Simulation summary

Compound & Case & Theory & Remark & Result \\
\hline
Si(100)(2×1) with two F atoms per dimer (one on each Si) & etch step (*O)2(*SiF)SiF + HF(g) → (*O)(*SiF)SiF2 + *OH (HF breaking the Si-O back bond; O inserted in two of its back bonds), periodic slab with a lateral area of 1.18 nm² & transition-state theory on HSE06-D3(BJ)//r²SCAN+rVV10 with a ωB97M-V cluster correction & r2SCAN+rVV10 missed its lab check on barriers & log₁₀[r(1 Torr, 25 °C)/s⁻¹] for reaction from the gas phase (r per free site) -7.8; log₁₀[r(1 Torr, 250 °C)/s⁻¹] for reaction from the gas phase (r per free site) -3.4; log₁₀[r(1 Torr, 600 °C)/s⁻¹] for reaction from the gas phase (r per free site) -1.0; log10 of the rate constant in s⁻¹ for reaction from the adsorbed state at 25 °C -1.8; log10 of the rate constant in s⁻¹ for reaction from the adsorbed state at 250 °C 4.1 \\
hydroxylated α-cristobalite SiO$_{2}$(101) (4.9 OH/nm², single silanols) & etch step (*O)2SiF2 + MeOH(g) → (*O)SiF2(OCH3) + *OH (MeOH breaking the Si-O back bond; once the site has reacted with 1 HF), periodic slab with a lateral area of 1.63 nm² & transition-state theory on HSE06-D3(BJ)//r²SCAN+rVV10 with a ωB97M-V cluster correction & r2SCAN+rVV10 missed its lab check on barriers; a higher saddle may lie on the way & log₁₀[r(1 Torr, 250 °C)/s⁻¹] for reaction from the gas phase (r per free site) -4.3; log₁₀[r(1 Torr, 600 °C)/s⁻¹] for reaction from the gas phase (r per free site) -2.1; log10 of the rate constant in s⁻¹ for reaction from the adsorbed state at 25 °C -9.4; log10 of the rate constant in s⁻¹ for reaction from the adsorbed state at 250 °C -0.5; log10 of the rate constant in s⁻¹ for reaction from the adsorbed state at 600 °C 4.3 \\